crystal & symmetry & system & theory & remark & result \\
\hline
MoP & P-6m2 & vacancy-assisted Fe migration, on Mo's site, paired with a vacancy of Mo & RPBE on r²SCAN geometries & not checked against measurements & Eb(solute–vacancy), with Eb > 0 for attraction 0.06 eV \\
wurtzite AlN & P63mc & defect pair of a substitutional Ti impurity at the Al site and a substitutional Si impurity at the Al site, charge 0, spin 1, about C1 symmetry, nucleus: Al with 4 N at 1.83 to 1.90 Å, 3.16 Å from the atom with the most spin & PBEsol on HSE06 geometries & the isotropic part lacks core polarization & ²⁷Al Fermi contact coupling A_iso 15.1 MHz; ²⁷Al anisotropic hyperfine constant b (A∥ = a + 2b) 0.80 MHz \\
a-In-Ga-O (cation ratio In:Ga = 1:2) & - & In atom (bonded to 7 O; 3.02 Å from the defect) at interstitial H (charge -1; as a hydroxyl; nearest metals Ga at 2.3 Å, Ga at 2.5 Å, In at 2.5 Å, Ga at 2.9 Å and In at 3.0 Å) & DFT (r2SCAN) & not checked against measurements; a learned potential made the glass; metals trap two of the electrons, and in HSE06 such forms are almost never as stable as charge +1; includes a lasting rearrangement of the glass; without the cell's charged background, about 0.2 eV higher per unit of positive charge; with the core hole its sign may differ & In 1s XPS binding energy shift (initial-state approximation) referenced to the mean of all In sites in the defect-free film 0.53 eV; initial-state chemical shift of the In 1s XPS binding energy from the same atom's defect-free value 0.55 eV \\
Bi substituting for W in amorphous Ta40W35Si25 & - & mean over sites & DFT (r2SCAN) & not checked against measurements; a learned potential made the glass; only 1 site gave a value; sites were chosen for an easy hop of the host's atom & Em (hop into adjacent W vacancy) 0.19 eV \\
the reaction HI* → H* + I* on Ru(0001) precovered with 5.9 C2H5 per nm² & - & 1.02 nm² cell & harmonic transition-state theory on RPBE//rev-vdW-DF2 & the barrier may be too low, as DFT didn't follow the whole path & decadic logarithm of the forward rate coefficient in s⁻¹ at 200 °C 6.5; decadic logarithm of the forward rate coefficient in s⁻¹ at 300 °C 7.4; decadic logarithm of the forward rate coefficient in s⁻¹ at 400 °C 8.0; log10 kb (s⁻¹ per site, unit coverages) at 300 °C -4.6; log₁₀ of the reaction probability per gas-surface collision at 300 °C, without blocking by the layer -8.4 \\
adsorbed H2O on Rh(111) with preadsorbed PF3 at 3.0 per nm² & - & 1.01 nm² cell & r²SCAN+rVV10//rev-vdW-DF2 & the same calculation in rev-vdW-DF2 missed its lab check on clean surfaces; the slab's lower magnetic state isn't used & energy of adsorption (negative = exothermic) -0.73 eV; ΔE_ads relative to the clean surface (positive = weaker adsorption) -0.08 eV \\
HfO2/SiO2 on Si(110) & - & O atom (bonded to 2 Hf at 1.89 to 2.06 Å with an angle of 132°; 3.4 Å from the defect's centre; 3.2 Å into the amorphous HfO2 from the SiO2/HfO2 interface nearest the channel's lower face) at interstitial H (charge -1; 3.7 Å into the amorphous HfO2 from the SiO2/HfO2 interface nearest the channel's lower face) in a stack & r²SCAN ΔSCF on HSE06 geometries & atoms' shifts narrowly missed their lab check; one small model of the interface; includes a wider rearrangement of the stack & O 1s binding energy shift with respect to the same atom without the defect -0.06 eV \\
Si-N bond breaking by H2O in the water-solvated Si(OH)3-N(CH3)SiH3 cluster model of SiCN & - & 3 further explicit waters, in pure water, associative path & LC-ωPBE-D3(BJ)/SMD//B3LYP-D4 & this method missed its lab check & relative Gibbs energy of the pre-reactive complex (25 °C, separated reactants as zero) 14.2 kJ/mol; Gibbs free energy of the intermediate (adduct) relative to the separated reactants at 25 °C 77.6 kJ/mol; ΔG‡ of TS2 (Si–N scission with 3 H transfers, 25 °C) measured from the separated reactants 81.3 kJ/mol; Gibbs free energy of the product complex relative to the separated reactants at 25 °C -20.2 kJ/mol \\